Calculations on an O vacancy with 2 N in place of 2 O beside it near the interface of monoclinic HfO2(001) on amorphous SiO2 (distance to interface 1 = 0.7 Å, in m-HfO2) with HISS (remark: one site in one model; the same calculation in HSE06 missed its lab check) yield a defect level (0/-1) measured from the valence band edge of monoclinic HfO2 of 5.37 eV.